Computed values

formula	symmetry	system	method	net atomic charge of Be from Bader analysis, defect charge state 0 [e]
cubic ZnTe	F-43m	Be_Zn defect	r²SCAN+rVV10	1.56